DFT results

heavily doped SiGe (F-43m) with 3.7% substitution of Ge by Sb ([Sb] = 8.7×10²⁰ cm⁻³), ordered alloy, periodic dopants in charge state q = 0, undoped lattice parameters from r2SCAN, w/o SOC
functional: r2SCAN
remark: not checked against measurements
EF relative to the CB edge (undoped host, rigid bands, equal number of added electrons): 0.260 eV
Fermi-level DOS of the undoped crystal in the rigid-band approximation (RBA) at the same electron density n: 5.3e+21 per eV per cm³

ZnO:In (P63mc, [In] = 2.6×10²¹ cm⁻³, 6.25% of Zn sites), neutral dopants arranged periodically, fixed undoped r2SCAN cell, without spin-orbit interaction
functional: TASK on r²SCAN geometries
remark: not checked against measurements
EF relative to the CB edge (undoped host, rigid bands, equal number of added electrons): 1.711 eV
Fermi-level DOS of the undoped crystal in the rigid-band approximation (RBA) at the same electron density n: 3.2e+21 per eV per cm³

Sn-doped β-Ga₂O₃ (C2/m, 2.5% of Ga sites substituted, 9.5×10²⁰ cm⁻³), periodically repeated neutral dopants, site with 6 O neighbors, r2SCAN lattice constants of the pristine host, no SOC
functional: TASK on r²SCAN geometries
remark: not checked against measurements
Fermi energy EF above the conduction-band minimum (CBM): 0.954 eV

4H-SiC (P63mc) doped with phosphorus to 1.0×10²¹ cm⁻³ (2.08% of the carbon sites), ordered array of neutral impurities on hexagonal (h) sites, 4 nearest-neighbor Si, pure host's r2SCAN lattice, local symmetry 3m, spin-orbit coupling neglected
functional: r2SCAN
remark: not checked against measurements; another form is close in energy, and other methods may prefer it
EF − EC (undoped host with the same number of electrons in jellium): 0.332 eV